Calculated properties

a-InGaZnO$_{4}$ obtained at a quenching rate of 3 K ps⁻¹, O atom (bonded to 1 In, 1 Ga and 2 Zn; to 1 In and 2 Zn without the defect; 3.60 Å from the defect) at interstitial H (charge +1; as a hydroxyl; nearest metals Ga at 2.3 Å, Ga at 2.7 Å, In at 2.8 Å, Zn at 2.9 Å and In at 3.0 Å) | HSE06 on r2SCAN geometries (remark: such values missed their lab check; a learned potential made the glass; includes a lasting rearrangement of the glass) | quadrupole coupling C_Q of ¹⁷O 2.34 MHz